Simulation summary

| formula | space group | system | functional | remark | conduction band minimum below the vacuum level [eV] |
|---|---|---|---|---|---|
| BeZnTe2 | #31 | (010) facet, terminated by BeTe over BeTe, from the bulk band edges | HSE | - | 3.0 |
| CuBiO3 | #62 | (011) facet, terminated by a half layer of O over a half layer of Cu, a half layer of O and Bi, from the bulk band edges | r²SCAN | - | 5.6 |
| Al2TeSe4 | #87 | (101) facet, terminated by Se over Al, Se and Te, from the bulk band edges | HSE | - | 4.0 |
| Er2SrS4 | #62 | (001) facet, terminated by S over S and Sr, from the bulk band edges | HSE | 4f levels left out | 3.6 |
| gallogermanate bromide sodalite (Ga3Na4Ge3O12Br) | - | (211) facet, terminated by O (out of NaGaGeO2) over a half layer of Na, a half layer of O and GaGe, from the bulk band edges | HSE | - | 3.5 |
| double perovskite NdSr2SbO6 | - | (001) facet, terminated by O over 2 Sr, from the bulk band edges | r²SCAN | 4f levels left out | 0.0 |
| LiNa3P2O7 | #20 | (010) facet, terminated by Li over a half layer of Na and 2 O, from the bulk band edges | HSE | - | -0.5 |
| BaCaSiS4 | P21/m | (10-1) surface, ending in Ca over 3 S, from the bulk band edges | HSE | - | 1.6 |
| Mg2BaSb2 | #139 | (103) facet, terminated by Mg over Sb, from the bulk band edges | HSE | - | 3.0 |
| Ag3CuIn4Te8 | P-4 | (001) surface, ending in half a plane of AgIn over 2 Te, AgIn, 2 Te and CuIn, from the bulk band edges | HSE | - | 4.2 |
| LTT NiLa2O4 | - | (001) facet, terminated by 2 O over 2 La, from the bulk band edges | r2SCAN+U | - | 1.0 |
| B2AsP | I-42d | (101) surface, ending in half a plane of B over As, from the bulk band edges | HSE | - | 3.6 |